According to MS1, V₂CrS₆ in P-31m (remark: doubtful: it includes the strain energy of another functional's geometry) has a formation energy of -0.8 eV/atom.
According to SevenNet-0 (machine-learned potential), Ba2Ca2As2O in I4/mmm has a formation energy of -1.8 eV/atom.
According to r²SCAN, In₆Sb₂Se₃S in Amm2 has a formation energy of -0.4 eV/atom.
According to r²SCAN, Ru₄Zr₃Ge in Im-3m has a formation energy of -0.7 eV/atom.
According to vdW-DF2, BaTiAs₂O₈ in C2/m has a formation energy of -2.3 eV/atom.
According to GGA-PBEsol, SrCu₂O₂ in I4₁/amd has a formation energy of -1.4 eV/atom.
At the GGA-PBEsol level, TaCuRhZn in I-4m2 shows a formation energy of -0.2 eV/atom.
According to GGA-PBEsol, Pd₄Zn₂GaSn in P4/mmm has a formation energy of -0.5 eV/atom.
At the r²SCAN level, Hf₂PdN in P6₃/mmc (remark: doubtful: two programs disagree under PBEsol) shows a formation energy of -1.2 eV/atom.
According to LDA, ZnTi in P4/nmm has a formation energy of -0.2 eV/atom.
According to OFR2, In2MnCdF6 in Fm-3m (remark: not the ground state; doubtful: it includes the strain energy of another functional's geometry) has a formation energy of -2.0 eV/atom.
At the BLYP level, ordered Cd₁.₅Zn₀.₅Au in P4/mmm (remark: doubtful: it relaxed to a cell whose proportions differ from the given one's by over 8%) shows a formation energy of -0.1 eV/atom.
At the r²SCAN level, Sb₃GaN₄ in P3m1 (remark: doubtful) shows a formation energy of 0.5 eV/atom.
According to rev-vdW-DF2, K₂ThPbSeS₃ in Pm has a formation energy of -1.5 eV/atom.
According to HSE06, NbIrPb in F-43m has a formation energy of -0.4 eV/atom.
According to HSE06, Sc4AsSe3 in Cmmm has a formation energy of -1.8 eV/atom.